1. tungstenite (tungsten disulphide) (space group #194), Mo–C defect pair (Mo_{W}–C_{S}), 2H polytype, at the measured lattice, charge 0, Cs symmetry, local vibrational mode: the highest of 5: PBEsol harmonic vibrational frequency 658 cm⁻¹
2. molybdenum monophosphide (space group #187), Os at the Mo position (Os_{Mo}), chemical-potential range limited by precipitation of the pure elements or by vacancies forming spontaneously, without other compounds as competing phases: PBEsol on r2SCAN geometries (remark: not checked against measurements) heat of solution of bulk osmium at the Mo-rich limit 1.58 eV, heat of solution of bulk osmium at the P-rich limit 0.05 eV
3. β-Si3N4(0001) with 6.0 NH2 and 6.0 NH per nm², reaction N-SiHCl2* + H → N-SiCl2* + H2 (hydrogen abstraction by a radical; following N-H* + SiHCl3 → N-SiHCl2* + HCl; the grafted Si is bonded to one NH of the surface), 1.50 nm² cell: HSE06-D3(BJ)//r2SCAN+rVV10 with a CCSD(T) cluster correction (remark: not checked against measurements; no other adsorption site was searched) reactant adsorption energy (negative if bound) 0.01 eV
4. gas-phase protolysis of Rh(hfac)(CO)2 by H2O2 to Rh(OOH)(CO)2 + H(hfac), Hhfac: hexafluoroacetylacetone (enol), hfac: hexafluoroacetylacetonate: collision-limit rate theory on r2SCAN-D4//ωB97X-D3(BJ) (remark: the same calculation in ωB97M-V missed its lab check on rates; no saddle was found, and the real rate may be far lower; a second search found a slower path, over a saddle) log10 of an upper bound on the high-pressure-limit rate coefficient in cm³ molecule⁻¹ s⁻¹ at 100 °C -20.1, log10 of an upper bound on the high-pressure-limit rate coefficient in cm³ molecule⁻¹ s⁻¹ at 200 °C -17.4, log10 of an upper bound on the high-pressure-limit rate coefficient in cm³ molecule⁻¹ s⁻¹ at 300 °C -15.6, log10 of an upper bound on the high-pressure-limit rate coefficient in cm³ molecule⁻¹ s⁻¹ at 400 °C -14.4
5. rutile TiO2 with 1 Ga for Ti and 1 Cl for O in 16 formula units, lowest arrangement found, stress-free, space group Cm, the ideal rutile cell's axes a ≤ b: r2SCAN+rVV10 (remark: this method missed its lab check; the rutile cell can't hold a distortion that may lower it; the cell is polar, so this may be a frozen ferroelectric's response; undoped rutile TiO2 comes out much too soft) polar soft-mode frequency ωSM along a 73 cm⁻¹, b-axis soft-mode frequency 73 cm⁻¹, soft-mode frequency along the c axis 58 cm⁻¹, proportion of the ionic dielectric response along a arising from the soft phonon 0.19, relative contribution of the soft mode to the lattice dielectric constant along b 0.19, relative contribution of the soft mode to the lattice dielectric constant along c 0.53
6. baddeleyite-type hafnium dioxide, Sr–S defect pair (Sr_{Hf}–S_{O}), charge 0, on the O site with 3 Hf at 2.04 to 2.14 Å, atom: S with 1 O at 1.68 Å, 5 Hf at 2.42 to 3.25 Å and 1 Sr at 2.72 Å, part of the defect: PBEsol ΔSCF on r2SCAN geometries (remark: such values missed their lab check, which had only other elements) S 2p XPS chemical shift vs. S on the O site (q = 0) 2.62 eV
7. alpha-aluminium oxide (space group #167), Ga–Ga defect pair (Ga_{Al}–Ga_{Al}), charge +1, spin 1/2, about C1 symmetry, nucleus: Al with 6 O at 1.82 to 1.99 Å, 1.86 Å from the atom with the most spin: DD-PBE0 on HSE06 geometries (remark: the isotropic part lacks core polarization) isotropic component of the aluminum-27 hyperfine interaction -27.5 MHz, ²⁷Al anisotropic hyperfine constant b (A∥ = a + 2b) 1.01 MHz
8. indium(III) phosphide, Cd–C defect pair (Cd_{In}–C_{P}), charge -1, spin 1/2, about C3v symmetry, nucleus: In with 4 P at 2.55 to 2.57 Å, 6.57 Å from the atom with the most spin, mean of 3 alike: DD-PBE0 on HSE06 geometries (remark: the isotropic part lacks core polarization) Fermi contact hyperfine parameter a of ¹¹⁵In 7.67 MHz, ¹¹⁵In dipolar hyperfine coupling T (A∥ = A_iso + 2T) 3.81 MHz